DFT results

ordered Mg0.5Zn0.5Se in #115, Au_i defect, alloy with an ordered atomic arrangement by DD-RSH-CAM -> Au–Se nearest-neighbour bond length for charge +1 2.38 angstrom, Au–Se nearest-neighbour bond length for charge 0 2.74 angstrom, Au–Mg nearest-neighbour bond length for charge -1 2.71 angstrom